RPBE//r2SCAN+rVV10 run on clean GaAs(001) beta2(2x4), neutral Si atom on As's site, slab model with a 2.55 nm² lateral cell (remark: r2SCAN+rVV10 missed its lab check; a carrier lies partly on the slab's underside; may include the trapping of the dopant's carrier) finished: segregation energy from the seventh atomic layer to the top atomic layer (negative if favourable) = 0.02 eV, segregation energy from the seventh atomic layer to the third atomic layer (a fourfold site) (negative if favourable) = -0.02 eV, segregation energy from the seventh atomic layer to the third atomic layer (a threefold site next to one anion) (negative if favourable) = -0.05 eV, segregation energy from the seventh atomic layer to the fifth atomic layer (negative if favourable) = 0.05 eV
RPBE//r2SCAN+rVV10 run on clean GaAs(001) beta2(2x4), neutral Te atom on As's site, slab model with a 2.55 nm² lateral cell (remark: r2SCAN+rVV10 missed its lab check; the reference has a trapped carrier, so it depends on that one's depth) finished: segregation energy from the seventh atomic layer to the top atomic layer (negative if favourable) = -0.75 eV, segregation energy from the seventh atomic layer to the third atomic layer (a fourfold site) (negative if favourable) = -0.29 eV, segregation energy from the seventh atomic layer to the third atomic layer (a threefold site next to one anion) (negative if favourable) = -0.59 eV, segregation energy from the seventh atomic layer to the fifth atomic layer (negative if favourable) = -0.21 eV